First-principles data

* YSc3In2N6 (Amm2), -3.6% biaxial strain in the (001) plane: rSCAN (remark: doubtful) mean electron mass 0.36 m_e
* Cu2CdSiTe4 (Aem2): B3PW91 computed band gap 1.57 eV
* Cd2Mn2SeTe3 (P3m1): DFT-PBEsol largest spin moment on one atom 4.211 μB
* W4S2Te3Se3 (Pm): HISS computed band gap 1.25 eV
* NbNiNO (P4/nmm): DFT-PBEsol lowest optical phonon at the zone centre (negative if imaginary) -278.6 cm⁻¹
* U3RuRh2Sn3 (P-6), +1.5% biaxial strain in the (0001) plane: PBEsol+SOC net moment 0.52 μB/atom
* Pb2CdS3 (I4/mmm), +0.5% biaxial strain in the (110) plane: DFT-PBEsol volume 24.2 Å³/atom
* Nb2MoO8 (Cmm2): DFT (r2SCAN) computed smallest direct gap 2.043 eV
* AgCuSnTe3 (P21/m), -0.8% [100] uniaxial strain: DFT (r2SCAN) volume 26.4 Å³/atom
* Nb2GaC (R3m): DFT-PBEsol energy of formation -0.61 eV/atom
* Ta2Ti2BiSb (I4mm): DFT (LDA) density of states within about 0.2 eV of the Fermi level 0.623 states/eV per atom
* C7H5IO2 (P21), P = 4.5 GPa: DFT (LDA) computed band gap 1.61 eV
* Ni2In3 (P-3m1), +2.4% [0001] uniaxial strain, lateral dimensions fixed: CHGNet 0.3.0 (machine-learned potential) energy relative to the unstrained cell 4.332 meV/atom, uniaxial stress, positive in tension 2.879 GPa
* SrIn2As2 (R-3m), at the lattice parameters of SrAl2As2: DFT-PBEsol (remark: doubtful: the gap is so narrow that the bands may be inverted) mean electron mass 0.05 m_e
* Se2Cl (C2/m): DFT (LDA) volume 23.7 Å³/atom
* C4H6O2 (Fdd2): r²SCAN+D3(BJ) mean electron mass 1.67 m_e
* delafossite PtCoO2, under +3.38% shear between [1-100] and [0001]: r²SCAN+rVV10+SOC density of states within about 0.2 eV of the Fermi level 0.114 states/eV per atom
* Mg2Cu2PAs (P-6m2): DFT-PBEsol reflectance at 589 nm 48.24 %, refractive index at 589 nm 3.929, extinction coefficient at 589 nm 2.463, refractive index at 193 nm 1.342, extinction coefficient at 193 nm 2.285
* Cd3ZnTe2Se2 (P1): DFT-PBEsol lattice constant a 6.183 Å, lattice constant b 6.189 Å, lattice constant c 7.531 Å, density 5.750 g/cm³, mean distance to the nearest neighbour 2.573 Å
* KLiTlBi (R3m): hybrid DFT (HSE06) energy of formation -0.38 eV/atom
* Sc3AlGaN5 (Imm2): DFT (r2SCAN) volume 10.5 Å³/atom
* MnRhCoGe (F-43m), -2% uniaxial strain along [111]: hybrid DFT (HSE06) computed band gap 0.00 eV
* SbGaO3 (Cm): DSH onset of strong absorption (10 per μm) 5.221 eV, reflectance at 589 nm 12.02 %, refractive index at 589 nm 2.061, extinction coefficient at 589 nm 0.000, refractive index at 193 nm 2.364, extinction coefficient at 193 nm 0.771
* CsCaSbCl6 (P312), under biaxial strain of +1% in the (0001) plane: DD-r²SCANH computed smallest direct gap 5.982 eV, median energy of the optical transitions 10.76 eV
* Sc2TaC2 (C2/c), -2% biaxial strain in the (001) plane: r²SCAN+SOC density of states within about 0.2 eV of the Fermi level 0.336 states/eV per atom, energy relative to the unstrained cell 12.77 meV/atom, mean in-plane stress, positive in tension -7.312 GPa
* Fe2Pd3Ni3 (Pm), under biaxial strain of -1.5% in the (001) plane: DFT-PBEsol net moment 1.04 μB/atom
* SrIrRhO6 (P-31c): MACE-MPA-0 (machine-learned potential) energy of formation -1.43 eV/atom
* Ni9AuSn2 (P4/mmm): DFT (r2SCAN) net moment 0.21 μB/atom
* Co3Fe3Cu2 (Cmmm): DFT (r2SCAN) computed band gap 0.00 eV
* HfWVTe6 (P3m1): DFT (LDA) net moment 0.11 μB/atom
* Mg4Zn2STe5 (P3m1): TM (remark: doubtful: it includes the strain energy of another functional's geometry) energy of formation -0.65 eV/atom
* W3Co3Pt2 (Pmm2): hybrid DFT (HSE06) density of states within about 0.2 eV of the Fermi level 0.468 states/eV per atom, spin polarisation near the Fermi level -18.31 %, largest spin moment on one atom 2.242 μB